Ni4GdB4 (space group P42/n, #86) | a learned potential, Reuss's bound at 300 K, on a structure that the potential relaxed and DFT didn't | MLIP-predicted bulk modulus (Reuss average) at 300 K 186.8 GPa
Ni3MgCa2N3 (space group Amm2, #38) | a learned potential, Reuss's bound at 300 K, on a structure that the potential relaxed and DFT didn't | MLIP-predicted bulk modulus (Reuss average) at 300 K 101.8 GPa
AlAu4 (space group P213, #198) | a learned potential, Reuss's bound at 300 K, on a structure that the potential relaxed and DFT didn't | MLIP-predicted bulk modulus (Reuss average) at 300 K 156.4 GPa
BiHgNa (space group P63mc, #186) | PET-OMAD, Reuss's bound at 300 K, on a structure that the potential relaxed and DFT didn't | MLIP-predicted bulk modulus (Reuss average) at 300 K 26.9 GPa
Ir3Zr5B (space group P63/mcm, #193) | a learned potential, Reuss's bound at 300 K, on a structure that the potential relaxed and DFT didn't | MLIP-predicted bulk modulus (Reuss average) at 300 K 172.1 GPa
Ir3Nb (space group Pm-3m, #221) | PET-OMAD, Reuss's bound at 300 K (on a structure that the potential relaxed and DFT didn't) | MLIP-predicted bulk modulus (Reuss average) at 300 K 310 GPa
Ba2Mg17 (space group R-3m) | a learned potential, Reuss's bound at 300 K, on a structure that the potential relaxed and DFT didn't | MLIP-predicted bulk modulus (Reuss average) at 300 K 30.5 GPa
Ni3MgB (space group Pm-3m, #221) | PET-OMat, Reuss's bound at 300 K (on a structure that the potential relaxed and DFT didn't) | MLIP-predicted bulk modulus (Reuss average) at 300 K 147 GPa